Calculated properties

Task: estimate the r2SCAN+rVV10 result for the band of the Si-N stretch of NH bonded to Hf and Si (one mode per cell) at the reacting site after the step N-H* + Hf(NEtMe)4 → N-Hf(NEtMe)3* + HNEtMe on NH2-terminated α-cristobalite SiO2(101) (4.9 NH2/nm²) (1.6 nm² surface cell) (remark: not checked against measurements; one of several forms of this termination; the product may have lower forms).
Answer: infrared intensity (per cell, field normal to the surface) 160 km/mol

Task: estimate the PBEsol on r2SCAN geometries result for yttrium interstitial in amorphous Zr41Si11N48 (largest-void insertion with ionic relaxation, mean of the per-site values) (remark: not checked against measurements; a learned potential made the glass; an estimate, as the glass settled further at some sites).
Answer: solution energy (against bulk Y) -1.48 eV

Task: estimate the RPBE + harmonic transition-state theory on rescaled r2SCAN geometries and vibrations result for interstitial N diffusion in tantalum (Im-3m, #229) (remark: the same calculation in r2SCAN missed its lab check on diffusivities).
Answer: log10 of the diffusivity in m²/s (100 °C) -24.9, log10 of the diffusivity in m²/s (400 °C) -16.7, log10 of the diffusivity in m²/s (800 °C) -13.0, activation energy of diffusion (Arrhenius slope at 400 °C) 1.35 eV and log10 of the diffusion prefactor D0 in m²/s (400 °C) -6.6

Q: What does r2SCAN+rVV10//rev-vdW-DF2 give for the reaction Ir(cod)(Cp)* + O* → Ir(cod)* + cyclo[CH(O)CHCHCHCH]* on Ir(100) (cod: 1,5-cyclooctadiene) (remark: this method puts whole depositions too far uphill)?
A: The reaction energy (each species adsorbed separately) is -3.45 eV.